Relaxed structures from a DFT study of interstitial H at the In core of the perfect 60° dislocation in InP (F-43m)

They can include metastable forms and reference structures, such as a clean host or a free molecule. Learned potentials proposed many of the starting structures, and made any amorphous part.

The defect in the dipole's cell (HIn288P288, net moment 1 μB), relaxed in r2SCAN:
577
Lattice="19.6787 -20.5315 -0.9592 23.5939 20.5315 0.4259 0 0 16.707" pbc="T T T"
P 23.921 -3.845 -0.092
In 19.038 -2.975 -0.08
In 26.325 -2.963 -0.099
P 16.701 -3.884 0.034
P 21.715 -7.255 0.117
P 29.11 -7.181 0.12
In 24.12 -6.405 0.078
P 21.522 -17.53 0.222
In 23.979 -16.655 0.21
P 24.142 -14.087 0.227
In 26.588 -13.255 0.228
P 26.648 -10.667 0.187
In 21.78 -9.815 0.199
In 29.085 -9.804 0.209
In 16.906 -6.421 0.207
P 11.418 -0.629 0.237
In 16.813 -16.678 0.285
P 16.953 -14.125 0.348
In 19.348 -13.24 0.27
P 19.382 -10.684 0.265
In 31.587 -6.359 0.26
In 14.624 -9.849 0.405
P 14.551 -7.32 0.414
P 12.246 -10.713 0.545
P 31.889 -3.732 0.465
In 12.058 -3.082 0.455
In 34.433 -2.908 0.539
In 9.828 -6.615 0.649
P 42.156 -0.461 0.607
In 37.494 0.442 0.643
P 35.021 -0.391 0.722
P 7.413 -7.33 0.777
P 9.801 -4.128 0.805
P 38.007 2.961 0.788
In 5.361 -2.931 0.94
In 35.86 7.303 0.902
In 33.451 4.067 0.955
P 33.443 6.572 1.013
In 1.33 0.469 1.121
P 31.09 3.195 1.079
In 31.019 10.687 1.117
P 6.04 -0.445 1.151
In 8.57 0.386 1.166
P 9.211 2.899 1.194
In 28.66 7.357 1.181
P 28.621 9.879 1.217
In 11.792 3.604 1.271
In 26.442 3.886 1.344
P 11.774 6.251 1.251
P 26.31 6.429 1.302
In 14.192 7.195 1.322
P 14.22 9.807 1.274
In 16.656 10.655 1.343
In 23.884 10.699 1.316
In 26.35 14.155 1.311
P 16.849 2.953 1.43
P 24.102 2.965 1.448
P 19.113 6.388 1.379
In 21.515 7.251 1.366
P 21.488 9.813 1.351
P 16.754 13.238 1.362
P 23.956 13.254 1.362
In 19.197 14.088 1.394
P 26.551 16.703 1.409
P 14.912 -0.559 1.451
In 19.254 3.823 1.456
P 19.459 16.648 1.486
In 21.902 17.548 1.467
In 17.251 0.402 1.61
P 22.151 -0.463 1.69
P 29.339 -0.425 1.651
In 24.511 0.433 1.674
P 20.273 -3.851 2.024
P 27.691 -3.801 2.012
In 22.652 -2.989 1.971
In 31.429 0.866 2.007
In 15.49 -3.006 2.101
P 25.383 -7.239 2.178
In 20.487 -6.401 2.199
In 27.808 -6.382 2.191
In 30.121 -2.875 2.179
In 20.36 -16.657 2.316
In 22.944 -13.23 2.316
P 22.996 -10.663 2.289
P 30.282 -10.727 2.315
In 25.418 -9.815 2.268
P 18.11 -7.278 2.294
P 17.941 -17.567 2.365
P 20.527 -14.099 2.353
In 15.807 -13.236 2.447
In 18.191 -9.824 2.357
P 32.774 -7.221 2.381
P 15.809 -10.698 2.481
In 13.361 -6.48 2.515
In 35.244 -6.42 2.496
P 13.214 -3.961 2.522
In 11.051 -9.91 2.649
P 35.505 -3.846 2.632
In 37.994 -3 2.631
P 11.015 -7.403 2.719
P 38.582 -0.481 2.727
In 41.032 0.435 2.701
In 6.289 -6.44 2.883
In 8.774 -3.174 2.921
In 34.045 0.684 2.854
In 36.951 3.92 2.89
P 6.375 -3.907 3.009
P 34.556 3.165 3.025
P 37.014 6.446 2.975
In 32.26 7.375 3.117
P 2.453 -0.424 3.208
In 4.921 0.466 3.236
In 29.915 4.054 3.179
P 32.22 9.886 3.189
P 9.52 -0.732 3.285
P 5.48 2.996 3.257
In 7.99 3.797 3.279
P 8.105 6.383 3.281
P 29.867 6.561 3.257
In 10.57 7.182 3.328
In 27.447 10.729 3.318
In 13.548 0.255 3.414
P 13.132 2.838 3.38
P 27.645 3.008 3.429
P 15.452 6.361 3.428
In 25.108 7.289 3.391
P 17.869 9.801 3.437
P 25.068 9.837 3.395
In 13.024 10.699 3.364
In 20.287 10.662 3.445
P 27.485 13.265 3.385
In 15.548 3.775 3.49
In 22.884 3.843 3.523
P 22.732 6.398 3.454
In 17.873 7.226 3.462
P 20.377 13.227 3.48
In 22.791 14.116 3.461
In 25.449 17.593 3.513
P 20.506 2.967 3.559
P 23.033 16.67 3.551
P 18.528 -0.46 3.738
In 20.898 0.425 3.74
In 28.078 0.492 3.711
P 25.756 -0.471 3.784
P 23.929 -3.846 4.08
In 19.034 -2.976 4.086
In 26.342 -2.99 4.068
P 16.698 -3.886 4.205
P 21.714 -7.256 4.293
P 29.096 -7.189 4.304
In 24.119 -6.406 4.254
P 31.584 -3.574 4.314
P 21.518 -17.531 4.399
In 23.976 -16.656 4.387
P 24.14 -14.088 4.404
In 26.586 -13.256 4.405
In 19.347 -13.241 4.446
P 19.381 -10.685 4.441
P 26.646 -10.668 4.365
In 21.78 -9.816 4.376
In 29.082 -9.805 4.39
In 16.905 -6.421 4.382
In 31.526 -6.235 4.406
P 11.417 -0.63 4.413
In 16.81 -16.68 4.462
P 16.952 -14.127 4.525
In 14.624 -9.849 4.581
P 14.55 -7.321 4.589
In 12.056 -3.083 4.631
In 34.222 -2.896 4.646
P 12.245 -10.713 4.721
In 9.828 -6.616 4.825
P 42.146 -0.462 4.786
In 37.476 0.436 4.819
P 35.001 -0.413 4.897
P 7.413 -7.332 4.953
P 9.799 -4.128 4.981
P 38.004 2.956 4.964
In 5.367 -2.931 5.119
In 33.447 4.068 5.135
In 35.859 7.303 5.079
P 33.441 6.573 5.191
P 6.043 -0.445 5.328
In 8.573 0.386 5.345
In 1.325 0.469 5.3
P 31.089 3.187 5.253
In 31.019 10.685 5.294
P 9.212 2.899 5.371
In 11.793 3.603 5.449
P 11.774 6.251 5.429
In 28.659 7.355 5.359
P 28.621 9.878 5.394
In 26.436 3.889 5.503
P 26.307 6.432 5.47
In 14.192 7.192 5.506
In 21.516 7.249 5.542
P 14.221 9.804 5.466
P 21.491 9.809 5.529
In 16.656 10.657 5.525
In 23.886 10.698 5.49
P 23.96 13.251 5.539
In 26.353 14.154 5.487
P 14.909 -0.561 5.627
P 16.849 2.95 5.607
P 24.098 2.962 5.616
In 19.253 3.82 5.631
P 19.114 6.384 5.557
P 16.747 13.239 5.553
In 19.191 14.085 5.576
P 26.559 16.701 5.588
P 19.444 16.645 5.678
In 21.892 17.547 5.651
P 29.312 -0.426 5.842
In 17.248 0.399 5.785
In 24.507 0.428 5.835
P 22.143 -0.461 5.856
In 22.631 -2.989 6.128
P 20.257 -3.855 6.19
P 27.668 -3.803 6.196
In 31.408 0.853 6.188
In 15.487 -3.008 6.274
In 30.11 -2.895 6.33
In 25.413 -9.818 6.446
P 25.372 -7.243 6.357
In 20.483 -6.404 6.373
In 27.794 -6.379 6.371
P 17.935 -17.57 6.543
In 20.355 -16.66 6.493
P 20.524 -14.102 6.53
In 22.941 -13.233 6.493
P 22.992 -10.667 6.466
P 30.281 -10.724 6.493
In 18.188 -9.826 6.533
P 18.106 -7.28 6.47
P 32.731 -7.157 6.523
In 15.805 -13.238 6.623
P 15.806 -10.7 6.657
In 13.361 -6.481 6.691
In 35.206 -6.389 6.664
P 13.212 -3.962 6.697
In 11.051 -9.91 6.826
P 35.384 -3.809 6.753
In 37.91 -2.995 6.788
P 11.015 -7.403 6.896
P 38.558 -0.486 6.905
In 41.014 0.432 6.878
In 34.028 0.678 7.023
In 6.291 -6.44 7.06
In 8.778 -3.174 7.1
In 36.947 3.917 7.065
P 6.379 -3.907 7.188
P 34.553 3.158 7.2
P 37.012 6.443 7.152
In 32.259 7.375 7.296
P 2.454 -0.425 7.382
In 4.921 0.466 7.412
P 5.481 2.996 7.433
In 29.914 4.049 7.355
P 29.868 6.558 7.434
P 32.22 9.886 7.366
P 9.523 -0.732 7.464
In 7.99 3.798 7.455
P 8.106 6.384 7.457
In 10.571 7.186 7.505
In 13.007 10.745 7.526
In 27.448 10.729 7.495
In 13.551 0.254 7.593
P 13.134 2.837 7.558
P 27.627 3.04 7.596
P 15.455 6.358 7.607
P 22.732 6.396 7.63
In 17.876 7.224 7.64
In 25.106 7.293 7.56
P 17.872 9.799 7.615
P 25.069 9.839 7.57
In 20.29 10.659 7.622
P 27.487 13.265 7.562
In 22.793 14.112 7.637
P 20.505 2.966 7.734
In 15.55 3.773 7.669
In 22.883 3.841 7.693
P 20.38 13.223 7.657
P 23.036 16.666 7.725
In 25.451 17.591 7.689
P 18.523 -0.462 7.912
P 25.735 -0.465 7.948
In 20.892 0.423 7.91
In 28.045 0.531 7.866
P 23.875 -3.853 8.24
In 26.276 -2.995 8.209
In 19.025 -2.979 8.256
In 24.105 -6.409 8.429
P 16.691 -3.888 8.379
P 26.643 -10.67 8.542
P 21.703 -7.263 8.469
P 29.089 -7.19 8.479
P 31.52 -3.548 8.514
P 21.517 -17.532 8.574
In 16.805 -16.683 8.64
In 23.975 -16.657 8.563
P 24.139 -14.09 8.58
In 26.585 -13.257 8.581
In 19.343 -13.245 8.623
P 19.376 -10.69 8.618
In 21.774 -9.822 8.553
In 29.079 -9.803 8.567
In 16.903 -6.424 8.558
In 31.509 -6.207 8.585
P 11.42 -0.63 8.592
P 16.948 -14.13 8.701
In 14.622 -9.851 8.758
P 14.548 -7.322 8.766
In 12.061 -3.083 8.81
In 34.174 -2.895 8.836
P 12.244 -10.715 8.898
In 9.83 -6.615 9.003
P 42.145 -0.465 8.954
In 37.457 0.434 8.999
P 7.415 -7.33 9.131
P 34.976 -0.413 9.077
P 37.997 2.953 9.141
P 9.804 -4.128 9.16
In 5.367 -2.931 9.295
In 33.448 4.062 9.312
In 35.858 7.301 9.255
P 31.091 3.179 9.429
P 33.442 6.568 9.368
P 6.043 -0.445 9.505
In 8.572 0.387 9.521
In 1.323 0.467 9.472
P 9.213 2.9 9.548
In 28.66 7.359 9.533
In 31.02 10.687 9.471
In 11.794 3.605 9.625
P 11.775 6.253 9.605
P 26.302 6.451 9.646
P 14.215 9.821 9.622
P 28.622 9.881 9.57
In 26.419 3.915 9.669
P 19.117 6.383 9.735
In 14.19 7.205 9.675
In 21.52 7.247 9.72
P 21.493 9.808 9.707
In 16.651 10.668 9.692
In 23.888 10.694 9.669
P 23.962 13.248 9.716
P 16.737 13.252 9.707
In 19.183 14.09 9.741
In 26.354 14.153 9.664
P 14.914 -0.561 9.806
P 16.853 2.949 9.786
P 24.091 2.966 9.791
In 19.258 3.819 9.81
P 19.422 16.651 9.816
P 26.559 16.7 9.764
In 21.876 17.546 9.811
P 22.127 -0.461 10.03
P 29.265 -0.377 9.978
In 17.253 0.398 9.965
In 24.487 0.429 9.997
P 27.563 -3.819 10.321
In 22.6 -2.99 10.293
P 20.234 -3.862 10.366
In 31.387 0.844 10.379
P 25.359 -7.255 10.532
In 27.775 -6.381 10.533
In 15.494 -3.008 10.455
In 29.986 -2.855 10.508
P 22.986 -10.673 10.643
In 25.407 -9.826 10.623
P 18.102 -7.284 10.648
In 20.478 -6.409 10.551
P 17.936 -17.571 10.718
In 20.356 -16.662 10.668
P 20.522 -14.104 10.706
In 22.939 -13.237 10.669
P 30.284 -10.722 10.666
In 18.185 -9.83 10.71
P 32.742 -7.165 10.681
In 15.802 -13.241 10.8
P 15.804 -10.703 10.835
In 35.215 -6.386 10.831
In 13.363 -6.48 10.869
P 13.217 -3.961 10.876
P 35.42 -3.811 10.906
In 37.929 -2.997 10.947
In 11.053 -9.909 11.003
In 41.022 0.431 11.047
P 11.017 -7.402 11.073
P 38.572 -0.487 11.07
In 6.291 -6.439 11.237
In 34.022 0.666 11.214
In 36.942 3.912 11.243
In 8.778 -3.174 11.277
P 37.009 6.439 11.329
P 6.379 -3.906 11.365
P 34.547 3.149 11.38
In 29.921 4.058 11.524
In 32.261 7.379 11.471
P 32.222 9.889 11.543
P 9.524 -0.731 11.64
P 2.451 -0.425 11.556
In 4.92 0.466 11.587
P 5.48 2.996 11.609
In 7.99 3.799 11.632
P 8.106 6.384 11.634
P 29.869 6.565 11.609
P 13.135 2.838 11.734
In 10.571 7.187 11.681
In 25.109 7.289 11.748
In 13.012 10.746 11.692
In 27.449 10.729 11.672
P 27.487 13.265 11.74
In 13.552 0.255 11.77
P 27.614 3.091 11.764
In 15.551 3.777 11.843
P 15.454 6.364 11.776
P 22.735 6.396 11.811
In 17.875 7.23 11.813
P 17.868 9.806 11.783
P 25.07 9.837 11.752
In 20.288 10.663 11.794
P 20.375 13.228 11.824
In 22.789 14.114 11.81
P 20.51 2.966 11.916
In 22.888 3.842 11.875
P 23.026 16.669 11.888
In 25.444 17.592 11.86
In 27.989 0.593 11.98
P 18.529 -0.462 12.096
P 25.712 -0.462 12.113
In 20.899 0.423 12.097
In 26.195 -3.006 12.344
P 23.821 -3.869 12.412
In 19.036 -2.978 12.447
P 21.699 -7.267 12.649
P 29.11 -7.178 12.637
In 24.102 -6.421 12.607
P 16.699 -3.886 12.564
P 31.741 -3.604 12.631
In 23.977 -16.656 12.74
P 26.648 -10.667 12.718
In 21.772 -9.825 12.73
In 29.085 -9.798 12.738
In 16.905 -6.422 12.737
P 21.519 -17.531 12.751
In 16.811 -16.68 12.816
P 24.141 -14.089 12.757
In 26.587 -13.255 12.758
In 19.344 -13.245 12.8
P 19.374 -10.69 12.795
In 31.551 -6.228 12.762
P 11.421 -0.629 12.769
P 16.949 -14.128 12.879
In 14.624 -9.849 12.936
P 14.55 -7.321 12.944
In 12.062 -3.082 12.987
P 12.246 -10.713 13.075
In 34.309 -2.915 13.05
P 42.148 -0.462 13.13
In 9.829 -6.615 13.18
P 35.038 -0.418 13.242
In 37.495 0.44 13.172
P 7.415 -7.33 13.308
P 9.804 -4.127 13.337
P 38.006 2.96 13.318
In 35.861 7.304 13.433
In 5.363 -2.93 13.47
In 33.449 4.072 13.486
P 33.443 6.575 13.545
In 1.325 0.468 13.648
P 31.09 3.197 13.605
In 31.02 10.687 13.648
In 29.626 -2.711 13.674
P 6.041 -0.445 13.68
In 8.571 0.387 13.697
P 9.212 2.9 13.724
In 28.661 7.357 13.712
P 28.622 9.88 13.749
In 11.793 3.606 13.801
P 11.775 6.254 13.781
P 26.308 6.44 13.835
In 14.191 7.203 13.848
P 14.217 9.817 13.791
In 23.886 10.697 13.847
In 26.351 14.154 13.84
In 26.433 3.899 13.877
P 19.116 6.387 13.91
In 21.518 7.25 13.897
P 21.49 9.811 13.882
In 16.652 10.668 13.866
P 16.742 13.252 13.878
P 23.958 13.252 13.891
In 19.188 14.092 13.916
P 26.553 16.702 13.937
P 14.915 -0.56 13.984
P 16.852 2.952 13.962
P 24.099 2.966 13.977
In 19.258 3.822 13.987
P 19.434 16.653 13.985
In 21.885 17.548 13.983
P 29.231 -0.245 14.093
In 17.254 0.401 14.144
P 22.145 -0.461 14.221
In 24.506 0.432 14.184
P 27.507 -3.826 14.478
In 22.633 -2.987 14.508
In 31.44 0.837 14.474
P 20.259 -3.855 14.559
In 15.494 -3.007 14.634
P 25.377 -7.245 14.709
In 20.482 -6.404 14.731
In 27.807 -6.395 14.698
In 20.361 -16.659 14.846
In 22.943 -13.233 14.846
P 22.992 -10.668 14.819
P 30.285 -10.722 14.842
In 25.413 -9.82 14.797
P 18.106 -7.281 14.826
P 17.942 -17.567 14.895
P 20.526 -14.101 14.883
In 18.187 -9.827 14.888
P 32.771 -7.193 14.861
In 15.804 -13.24 14.978
P 15.806 -10.702 15.012
In 13.362 -6.48 15.046
In 35.243 -6.403 15.019
P 13.218 -3.96 15.054
P 35.51 -3.831 15.124
In 37.996 -2.997 15.143
In 11.052 -9.909 15.18
In 41.036 0.435 15.23
P 11.017 -7.402 15.25
P 38.59 -0.48 15.255
In 6.289 -6.439 15.414
In 34.056 0.657 15.356
In 36.942 3.912 15.419
P 6.375 -3.906 15.54
In 8.775 -3.174 15.452
P 37.01 6.439 15.506
P 34.546 3.147 15.552
In 32.259 7.377 15.649
P 2.452 -0.424 15.734
In 29.918 4.05 15.706
P 32.221 9.888 15.72
P 9.521 -0.731 15.816
In 4.92 0.466 15.764
P 5.48 2.996 15.786
In 7.99 3.798 15.808
P 8.106 6.384 15.81
P 29.868 6.558 15.787
In 27.447 10.73 15.849
H 31.458 -3.291 15.891
In 13.549 0.255 15.946
P 13.133 2.838 15.91
In 10.571 7.186 15.857
In 25.109 7.29 15.928
P 25.068 9.837 15.929
In 13.023 10.72 15.874
P 27.485 13.266 15.916
P 27.639 3.028 15.965
In 15.549 3.777 16.019
P 15.452 6.364 15.952
P 22.734 6.397 15.988
In 17.874 7.229 15.989
P 17.867 9.805 15.959
In 20.286 10.665 15.971
P 20.375 13.23 16.002
In 22.789 14.117 15.987
In 25.444 17.593 16.037
P 20.509 2.968 16.093
In 22.888 3.843 16.057
P 23.027 16.672 16.067
P 18.533 -0.459 16.273
P 25.741 -0.457 16.317
In 20.903 0.425 16.278
In 28.053 0.512 16.252
